Within HSE06 hybrid DFT, AlGa$_{5}$N$_{2}$Sb$_{4}$ in P3m1 is found to have an energy of formation of 0.15 eV/atom.
Within r2SCAN meta-GGA, SnRhSr in P4/nmm (+3% strain along the [110] axis, no transverse cell relaxation) is found to have a mean distance to the nearest neighbour of 2.886 Å, a shortest distance from Sr to its first shell of neighbours of 3.277 Å and a longest distance from Sr to its first shell of neighbours of 3.444 Å.
Within GGA-PBEsol, Ga$_{4}$Ti$_{2}$Lu in I4/mmm (under uniaxial strain of +3.6% in the [001] direction) (remark: without LO-TO splitting) is found to have a top optical phonon of 287 cm-1.
Within r2SCAN meta-GGA, Pb$_{3}$SnSe$_{2}$Te$_{2}$ in Fmm2 is found to have a lattice constant a of 8.932 Å, a lattice constant b of 12.67 Å, a lattice constant c of 9.190 Å, a density of 7.367 g/cm³ and a mean distance to the nearest neighbour of 3.009 Å.
orthorhombic IrV was studied in revTPSS, where its computed band gap equals 0.00 eV.
Within HSE06 hybrid DFT, TiZrHfBa$_{3}$O$_{9}$ in P3m1 is found to have a volume of 13.9 Å³/atom.
In$_{3}$AgLa$_{2}$ in P3m1 (at a pressure of 1.5 GPa) was studied in PET-MAD-S 1.6 (machine-learned potential), where its volume equals 26.5 Å³/atom.
Within r2SCAN meta-GGA, CuIn3Sb2Te2 in P-4m2 is found to have a lowest optical phonon at the zone centre (negative if imaginary) of 36.49 cm⁻¹.
LiHTe in Ama2 was studied in PBE0, where its computed smallest direct gap equals 3.716 eV.
Within DFT-LDA, VTaCB in P-6m2 (on the lattice of VTaCN) is found to have a computed band gap of 0.00 eV.
FeSr$_{2}$O$_{2}$Cl$_{2}$ in I4/mmm was studied in GGA-PBEsol, where its density of states within about 0.2 eV of the Fermi level equals 0.255 states/eV per atom, its spin polarisation near the Fermi level equals -68.41 %, its shear modulus (Hill average) equals 36.49 GPa, its Young's modulus (Hill average) equals 92.10 GPa, its elastic constant C11 equals 147.8 GPa and its elastic constant C12 equals 75.88 GPa.
CoTaZrSi$_{2}$ in F222 was studied in GGA-PBEsol, where its net moment equals 0.31 μB/atom.
Within mTASK, CrCuSe$_{2}$ in R3m is found to have a net moment of 0.75 μB/atom.
Within r2SCAN meta-GGA, AlAg$_{7}$ in Fm$\bar{3}$m is found to have a phonon-limited resistivity at 300 K of 5.0 μΩ cm.
Within HSE03, ScLa$_{4}$ in R$\bar{3}$m (at a pressure of 0.5 GPa) is found to have a volume of 34.9 Å³/atom.
Pt$_{2}$YGe$_{2}$ in I4/mmm was studied in WC, where its energy of formation equals -0.84 eV/atom.
Within PET-MAD-S 1.6 (machine-learned potential), PdLa$_{2}$Si$_{3}$ in Pmm2 (biaxially strained by +2% in the (001) plane) is found to have an energy relative to the unstrained cell of 6.179 meV/atom and a mean in-plane stress, positive in tension of 2.195 GPa.
Within PET-OMAD-S (machine-learned potential), AgAuCaBa in Amm2 is found to have an energy of formation of -0.45 eV/atom.
K3Bi3TeS2Se3 in Cm was studied in GGA-PBEsol, where its transverse speed of sound in a polycrystal equals 1.917 km/s and its elastic Debye temperature equals 204.8 K.
Within r²SCAN+SOC, Zr$_{3}$HfCN$_{2}$ in Imm2 is found to have a density of states within about 0.2 eV of the Fermi level of 0.579 states/eV per atom.
Within GGA-PBEsol, AlZn$_{2}$AgS$_{4}$ in I$\bar{4}$2m (lattice parameters set to NaZn$_{2}$AlS$_{4}$ values) is found to have a computed band gap of 1.58 eV.
C$_{2}$F$_{6}$O$_{3}$ in P$\bar{1}$ (at a pressure of 3 GPa) was studied in rVV10 (remark: without LO-TO splitting), where its top optical phonon equals 1205 cm-1.
Within GGA-PBEsol, Y$_{3}$LaO$_{4}$F$_{4}$ in I4mm is found to have an energy of formation of -3.90 eV/atom.
Within HSE06 hybrid DFT, Cd$_{2}$NiRh in P4/mmm (remark: without LO-TO splitting) is found to have a top optical phonon of 219 cm-1.